First-principles data

Within BSE on r²SCAN, tetragonal BeHg₃S₄ in I4̄2m, no. 121 is found to have a beryllium K-edge XANES linear dichroic signal of 2.27 Mb and an energy of the first Be K-edge peak below the conduction band minimum (BSE) of -1.3 eV.